We ran PET-MAD-S 1.6 (machine-learned potential) on the Pd-Al compound Pd3Al in Pm-3m, No. 221 and found that its heat of formation is -0.63 eV per atom.

When the Ni-In compound Ni4In5 in I4/mmm, No. 139 is calculated with r²SCAN+rVV10, the heat of formation is 0.21 eV per atom.

When the Ba-Cu-Zn compound BaCuZn2 in Cmcm, No. 63 is calculated with rSCAN, the heat of formation is -0.17 eV per atom.

We ran HSE06 on the In-Ga-Bi compound InGaBi2 in Pmm2, No. 25 (remark: doubtful: it includes the strain energy of another functional's geometry) and found that its heat of formation is 0.07 eV per atom.

When the La-Ru-Al compound La3RuAl in Fmmm, No. 69 is calculated with r2SCAN, the heat of formation is -0.35 eV per atom.

When the Ir-Ni compound Ir3Ni in P4/mmm, No. 123 is calculated with PET-OMat-S (machine-learned potential), the heat of formation is 0.02 eV per atom.

We ran PBEsol on In3GaP2Bi2 in Amm2 and found that its heat of formation is 0.00 eV per atom.

We ran r2SCAN on Nb2WVO8 in Cmmm (remark: not the ground state) and found that its heat of formation is -2.58 eV per atom.